With HSE06, we obtain for the (100) surface of SnSi3 (space group Pmmn) (8.1 Å film, hydrogen-capped) a valence band maximum below the vacuum level of 5.08 eV.
With PBEsol0, we obtain for Sn substituting for Sb in NaGeSb (space group P63mc) (1 in 8) (remark: doubtful) a calculated energy gap between occupied and unoccupied states of 0.000 eV, a total magnetization of the cell of 0.500 μ_B and a maximum spin magnetic moment on a single atom of 0.071 μ_B.
Calculations on Pt substituting for Pd in ScPd2Zn3 (space group P6/mmm) (16.7% Pt) with HSEsol yield a density of states N(E) averaged over approximately E$_{F}$ ± 0.4 eV of 0.449 states/eV per atom.
With PET-MAD-S 1.6 (machine-learned potential), we obtain for Sb substituting for Sn in YIn2SnSe4 (space group P2/m) (1 in 4) a ΔE$_{sub}$ of 0.41 eV.
Calculations on the (100) NaAgN$_{2}$O$_{4}$ surface (space group Fdd2, no. 43) (3.8 Å thick film) with PBEsol yield an electron affinity of 3.50 eV.
With PBEsol, we obtain for a neutral Ge-on-Sn antisite (next to 2 Ge and 2 Si) in Si5Ge3Sn2 (space group Imm2) (30-atom cell, from the pure elements) an energy of formation of -0.27 eV.
With PBEsol, we obtain for P incorporated on the N sublattice (P$_{N}$) in a sheet of HfNAt (1-in-8 replacement) (remark: doubtful) an electron affinity of 4.11 eV.
With HSE06, we obtain for Sn incorporated on the Ca sublattice (Sn$_{Ca}$) in K2NiF4-type Ca$_{2}$SiO$_{4}$ (1-in-10 replacement) (remark: doubtful: it includes the strain energy of another functional's geometry) a ΔE$_{sub}$ of 5.64 eV.
With PBEsol, we obtain for Ca$_{2}$TiRh$_{4}$As$_{3}$ (space group P$\bar{4}$m2, no. 115) a density of states N(E) averaged over approximately E$_{F}$ ± 0.4 eV of 0.590 states/eV per atom.
Calculations on neutral O at an interstitial site (O$_{i}$) in La$_{2}$AsSe (space group R$\bar{3}$m, no. 166) (simulation box of 28 atoms) with PBEsol yield a density of states N(E) averaged over approximately E$_{F}$ ± 0.4 eV of 0.337 states/eV per atom.
Calculations on a thin film exposing the (10$\bar{1}$0) face of TaCrAlC (about 8 Å thick, orientation given in the ordered crystal's axes, with titanium in place of the outermost aluminum) with HISS yield a calculated energy band gap of 0.00 eV.
With MS1, we obtain for I substituting for Se in tetradymite-type Bi2Te2Se (space group R-3m) (1 in 7) (remark: doubtful: it includes the strain energy of another functional's geometry) a ΔE$_{sub}$ of 0.57 eV.